Calculated properties

Sn2Te5 in C2/m, (100) surface, 5.8 Å film
functional: HSE06
ionization potential: 4.98 eV

Sc2C (discandium carbide) in P-3m1, Ag_Sc, 5.56% Ag
functional: BEEF-vdW
density of states within about 0.4 eV of the Fermi level: 0.747 states/eV per atom

MnFeSi in P-62m, (10-10) surface, 21.8 Å film
functional: PBEsol
net magnetic moment: 1.39 μB per atom

La2Ir4InAs3 in P-4m2, v_As (q = 0) (5-fold site), 30-atom cell, from the pure elements
functional: PBEsol
formation energy: 3.36 eV

SrBiO3 in R-3
functional: MACE-MPA-0 (machine-learned potential)
bulk modulus: 102 GPa

Mg4PtPdGe2 in P-6m2, (11-20) surface, 4.4 Å film
functional: MS-B86bl
remark: doubtful: it includes the strain energy of another functional's geometry
surface energy: 0.98 J/m²

K2FeGeTe4 in I-42m, v_K (q = 0), 32-atom cell, from the pure elements
functional: r²SCAN
formation energy: 2.12 eV

Zr3CN2 in P-6m2, B_C, 1 in 6
functional: r²SCAN
density of states within about 0.4 eV of the Fermi level: 0.251 states/eV per atom

Zn4STe3 in Amm2, Te_Zn (q = 0) (next to 1 S and 3 Te), 32-atom cell, from the pure elements
functional: AM05
remark: doubtful: it includes the strain energy of another functional's geometry
formation energy: 2.37 eV

Co2PtNi2 in I4/mmm
functional: r2SCAN+rVV10
net magnetic moment: 1.11 μB per atom

ScIn2S4 in Imma, Cu_i (q = 0), 28-atom cell
functional: r²SCAN
density of states within about 0.4 eV of the Fermi level: 0.271 states/eV per atom

Zr4PdAg in P4/mmm
functional: r2SCAN+SOC
density of states within about 0.2 eV of the Fermi level: 0.496 states/eV per atom

GaBNP, Zn_Ga in a sheet, 1 in 8
functional: r2SCAN+D3(BJ)
substitution energy: 1.37 eV

beta-molybdenum disilicide in P6222, Re_Si, 1 in 18
functional: PBEsol
substitution energy: 3.28 eV

Co4Ga3Ge in P4/mmm
functional: PBEsol
remark: doubtful: the average over energy may be far from the value at the Fermi level itself, and can even change the other way
spin polarisation near the Fermi level: 13.15 %

LaScO3 (lanthanum scandate) in P-6m2, Sc_La (q = 0), 45-atom cell, from the pure elements
functional: r²SCAN
formation energy: -0.30 eV

InBiO2 in R-3m
functional: LDA
remark: doubtful: it includes the strain energy of another functional's geometry
formation energy: -1.45 eV per atom

Hf2InN in R3m, (11-20) surface, 9.6 Å film
functional: r²SCAN
surface energy: 1.80 J/m²

Sr2Rh3AgSb4 in P-4m2, Ru_Rh (4-fold site), 16.7% Ru
functional: PBEsol
remark: doubtful
net spin moment of the cell: 0.310 μB

β-Al2TiO5 in Cmcm, Zn substituting for Al, 1 in 12
functional: r²SCAN
net spin moment of the cell: 1 μB
largest spin moment on one atom: 0.251 μB

Ta6Ga5 in P63/mmc, neutral Ga interstitial, 44-atom cell, Ta-rich
functional: PBEsol
formation energy: 0.23 eV

Sr2CrN3 in P-1
functional: PBEsol
calculated smallest direct gap: 0.729 eV

Ba2HgSbBi in Cmc21, (100) surface, 7.4 Å film
functional: PBEsol
electron affinity: 3.06 eV

Mg2PdSn2, film with its surfaces parallel to the (101) planes, about 9 Å thick (on the ordered crystal's own axes), with Zn for the outermost Mg
functional: HSE06
density of states within about 0.2 eV of the Fermi level: 0.185 states/eV per atom